Computed values

crystal	case	method	remark	quadrupole coupling C_Q of ¹⁷O [MHz]
amorphous InGaZnO4 of low density (4.75 g/cm³)	O atom (bonded to 1 In, 1 Ga and 2 Zn; 3.78 Å from the defect) at an O vacancy holding one H (charge +1; as H on metal; the missing O was bonded to 2 In, 1 Ga and 1 Zn; nearest metals Zn at 2.1 Å, Ga at 2.2 Å, In at 2.6 Å, In at 2.7 Å and Ga at 3.3 Å)	LAK on r²SCAN geometries	such values missed their lab check; a learned potential made the glass	-2.68